Calculated properties

| Crystal | Symmetry | Case | Method | Remark | Formation energy [eV] |
|---|---|---|---|---|---|
| Sc-Hf-Rh-Zn compound ScHfRhZn | F4̄3m | neutral Zn vacancy, 32-atom cell, from the pure elements | DFT-HSE06 | doubtful: it includes the strain energy of another functional's geometry | 0.86 |
| Ti-Ta-Ru-Cu compound Ti₄TaRu₃Cu₂ | Cm | neutral Cu-on-Ru antisite (site 1 of 3), 30-atom cell, from the pure elements | SG4 | doubtful: it includes the strain energy of another functional's geometry | 1.01 |
| Ba₄ScNb₃O₁₂ (barium scandium niobium oxide) | Im3̄m | neutral Nb vacancy, 40-atom cell, from the pure elements | DFT-r2SCAN | - | 6.09 |
| La2Pt3InGe4 | P-4m2 | neutral Ge vacancy (site 1 of 3), 30-atom cell, from the pure elements | rev-vdW-DF2 | doubtful: it includes the strain energy of another functional's geometry | 1.51 |
| LaTa₄O₁₂ (lanthanum tantalum oxide) | Im3̄m | neutral O vacancy, 34-atom cell, from the pure elements | DFT-r2SCAN | - | 0.31 |
| S7 Ta1 Te1 W3 | P1 | neutral S vacancy (site 4 of 7), 24-atom cell, from the pure elements | DFT-r2SCAN | doubtful: it includes the strain energy of another functional's geometry | 3.17 |
| Mg-Pt-Ag compound MgPt₅Ag₂ | C2/m | neutral O interstitial, 32-atom cell, from the pure elements | SevenNet-0 (machine-learned potential) | - | 0.40 |
| Mo4 S1 Se2 Te5 | Cm | neutral Mo vacancy (site 1 of 4), 24-atom cell, from the pure elements | rVV10 | - | 2.73 |
| K5AuBi2 | R-3m | neutral K vacancy (next to 6 Bi and 8 K), 32-atom cell, from the pure elements | optPBE-vdW | doubtful: it includes the strain energy of another functional's geometry | 0.91 |
| ScIn2CrS6 | R3 | neutral Cr-on-Sc antisite, 40-atom cell, from the pure elements | DFT-PBEsol | - | 3.39 |
| La2CuZnSi2 | P-6m2 | neutral Si vacancy (next to 3 Zn), 24-atom cell, from the pure elements | r2SCAN+SOC | - | 2.49 |
| In₄Ga₃AlP₈ (indium gallium aluminum phosphide) | Pm | neutral Ga-on-P antisite (site 6 of 8), 32-atom cell, from the pure elements | DFT-PBEsol | doubtful | 2.50 |
| Rh-Zn-In compound Rh₂ZnIn₅ | P4₂/m | neutral In vacancy (2-fold site), 32-atom cell, from the pure elements | DFT-PBEsol | - | 1.54 |
| Ba-Ca compound BaCa | R3̄m | neutral Ba-on-Ca antisite, 32-atom cell, Ca-rich | DFT-PBEsol | - | -0.12 |
| MgHgZn3Te5 | Cm | neutral Mg-on-Zn antisite (site 3 of 3), 30-atom cell, from the pure elements | DFT-HSE06 | doubtful: it includes the strain energy of another functional's geometry | -0.80 |
| As2 Ga1 In5 Sb4 | Pm | neutral In vacancy (site 2 of 5), 24-atom cell, from the pure elements | DFT-PBEsol | - | 0.65 |